PBEsol run on Al4 Ga2 N5 P1 [P3m1], (11-20) biaxial strain, ε = +1.5% finished: average DOS within approximately ±0.4 eV of the Fermi level = 0.081 states/eV per atom, strain energy = 5.414 meV atom⁻¹, average in-plane stress (tensile positive) = 4.605 GPa
r2SCAN run on Li2 Mg2 P4 Sr3 [P-3m1] finished: orientationally averaged effective hole mass (harmonic average) = 0.436 mₑ
r2SCAN run on TaAs2 (tantalum diarsenide) [P6422] finished: elastic constant C33 = 184.0 GPa, elastic constant C44 = 28.95 GPa, Hill-averaged Poisson ratio = 0.357, longitudinal sound velocity v_l (polycrystalline) = 4.504 km/s, isotropic aggregate V_S = 2.125 km/s, θ_D from the mean sound velocity = 278.3 K
HSE06+BSE run on Mg3Ge2ZnO6 [Pm], on the lattice of Mg3Sn2ZnO6 finished: binding energy E_bind of the lowest momentum-direct exciton = 0.604 eV, E_opt (first bright exciton) = 3.006 eV, n_BSE(589 nm) = 2.355
r2SCAN run on AgPd [P4/nmm], 4 + 4 superlattice finished: room-temperature resistivity = 12 uOhm cm
PBEsol run on C1 N1 Nb2 W2 [P3m1] finished: lowest zone-centre optic mode frequency (negative when imaginary) = 70.59 cm-1
LDA (VWN) run on Ga1 Hg1 I1 [P3m1] finished: calculated minimum direct band gap = 1.515 eV
HISS run on HfSnS2Te2 [P3m1], +1% uniaxial strain along [11-20] finished: calculated bandgap = 0.0 eV
BLYP run on Hf1 In3 N4 [Pm-3m] finished: average DOS within approximately ±0.4 eV of the Fermi level = 0.252 states/eV per atom
r2SCAN run on Cd5HgS6 [P31m], on the lattice of Cd5HgSe6 finished: calculated bandgap = 1.0 eV
HISS run on MgLa2SnO6 [R-3], +2.4% uniaxial strain along [0001] finished: cell volume per atom = 13 Å³ per atom
PBEsol run on wurtzite beryllium monosulfide, +1.5% (11-20) biaxial strain, out-of-plane dimension fixed (remark: without LO-TO splitting) finished: highest optical phonon frequency at Γ = 588 cm-1
PET-OMAD-S (machine-learned potential) run on B2 Co1 Mo2 [Immm], (001) biaxial strain, ε = +1% (remark: without LO-TO splitting) finished: highest optical phonon frequency at Γ = 597 cm-1
HSE06 run on Tl2BaPtO4 [I-4m2] finished: lowest zone-centre optic mode frequency (negative when imaginary) = -101.0 cm-1
LDA run on P4 Sr3 Zn2 [C2/m] (remark: doubtful: it includes the strain energy of another functional's geometry) finished: E_form = -0.9 eV atom⁻¹
LDA run on Al4 S2 Si1 Sn1 [I-4] finished: lowest zone-centre optic mode frequency (negative when imaginary) = 89.75 cm-1
BEEF-vdW run on Nb2 Si2 Zr1 [P4/mbm] finished: cell volume per atom = 17 Å³ per atom
HSE06 run on Al2 Pd1 Zr1 [Cmcm] finished: average DOS within approximately ±0.2 eV of the Fermi level = 0.319 states/eV per atom
HSE06+D3(BJ) run on I6 Ti1 V1 [P-31m] (remark: not the ground state) finished: magnetization M = 0.4 Bohr magnetons per atom
PBEsol+U run on Ag1 Cu1 Fr2 O4 [Amm2] finished: K_0 = 31 GPa
PBEsol+DMFT run on Hf2 N4 Ti1 Zr1 [P3m1] finished: largest long-lived d-shell local moment in the paramagnetic state = 0.053 μ_B, maximum equal-time d-shell moment = 1.397 μ_B, mass enhancement m*/m = 1.052
LDA run on NiCuIn [Imma], on the lattice of NiAuIn finished: average DOS within approximately ±0.2 eV of the Fermi level = 0.429 states/eV per atom, highest spin moment of any atom = 0.000 μ_B
HSE06 run on Ge1 O6 Si1 Sn1 [P312], -4.5% (0001) biaxial strain, out-of-plane dimension fixed (remark: without LO-TO splitting) finished: highest optical phonon frequency at Γ = 905 cm-1
HSE06 run on As1 Ga3 P2 [P-4m2] finished: calculated minimum direct band gap = 2.151 eV